Within r2SCAN with spin–orbit coupling, conduction electrons in PbCuTb in P6_3mc (remark: The undoped crystal's own electrons and holes change the coefficient by 10 μV/K or more up to 10²¹ per cm³ at 300 K, up to 10²¹ at 600 K and up to 10²¹ at 900 K, and the second set's often at heavier doping and lower temperature too. Those values hang on the overlap, and on giving electrons and holes the same relaxation time. r2SCAN can close a real gap. In the DFT code and without spin-orbit coupling, HSE06 gives these bands no gap) is found to have a thermopower at 600 K for a doping level of 1e+18 cm⁻³ of -28 μV/K, a thermopower at 600 K for a doping level of 1e+19 cm⁻³ of -28 μV/K, a thermopower at 600 K for a doping level of 1e+20 cm⁻³ of -29 μV/K and a thermopower at 600 K for a doping level of 1e+21 cm⁻³ of -31 μV/K.